Simulation summary

clean α-Al2O3(0001), surface Al atom (bonded to 3 O, and to F of the adsorbate; 0.3 Å above the adsorbate-free surface's top heavy atom) beside reacted WF6 (split into F4W (on Al and O) and 2 × F (on Al)), coverage 0.73 per nm²; PBEsol ΔSCF on r²SCAN+rVV10 geometries (remark: its lab check passed, but had no case like this; its calibration, in a metal, may not carry over; other products may be lower); Al 2p3/2 XPS peak position on a binding-energy scale zeroed at the adsorbate-free surface's vacuum level and calibrated with one measured line: 79.05 eV
(101) face of alpha-cristobalite SiO2 carrying 4.9 hydroxyls per square nanometre as single silanols, Al atom (in C3H7AlO; bonded to O, and to 2 O of the surface) of the adsorbed product of the step O-AlMe(OiPr)* + H → O-Al(OiPr)* + CH4 (earlier: AlMe2(OiPr) monomer binds at O-H and loses Me as CH4), coverage 0.61 per nm²; PBEsol ΔSCF on r²SCAN+rVV10 geometries (remark: its lab check passed, but had no case like this; its calibration, in a metal, may not carry over; the product may have lower forms); Al 2p3/2 XPS peak position on a binding-energy scale zeroed at the adsorbate-free surface's vacuum level and calibrated with one measured line: 79.92 eV
bare RuAl(110) surface, surface Al atom (bonded to 6 Ru and 4 Al, and to F and C of the adsorbate; level with the adsorbate-free surface's top heavy atom) beside reacted hexafluorobutadiene (split into 3 × F (on Al and Ru) and C4F3 (on Al and Ru)), coverage 1.00 per nm²; RPBE ΔSCF on r²SCAN+rVV10 geometries (remark: its lab check passed, but had no case like this; its calibration, in a metal, may not carry over; other products may be lower); aluminum 2p3/2 electron binding energy below the Fermi level after calibration against a single experimental peak: 72.85 eV
bare AlN(10-10), surface Al atom (bonded to 3 N, and to S of the adsorbate; level with the adsorbate-free surface's top heavy atom; Al-N 1.85 to 1.91 Å, Al-adsorbate S 2.39 Å) beside reacted EtSH (split into C2H5S (on Al) and H (on N)), coverage 1.08 per nm²; PBEsol ΔSCF on r²SCAN+rVV10 geometries (remark: its lab check passed, but had no case like this; its calibration, in a metal, may not carry over; other products may be lower); Al 2p3/2 XPS peak position on a binding-energy scale zeroed at the adsorbate-free surface's vacuum level and calibrated with one measured line: 78.33 eV
bare NiAl(110) surface, surface Al atom (bonded to 6 Ni and 3 Al, and to F of the adsorbate; 0.1 Å above the adsorbate-free surface's top heavy atom) beside reacted ClF3 (split into Cl (on Al and Ni) and 3 × F (on Al)), coverage 1.08 per nm²; r²SCAN ΔSCF on r²SCAN+rVV10 geometries (remark: its lab check passed, but had no case like this; its calibration, in a metal, may not carry over; other products may be lower); aluminum 2p3/2 electron binding energy below the Fermi level after calibration against a single experimental peak: 72.90 eV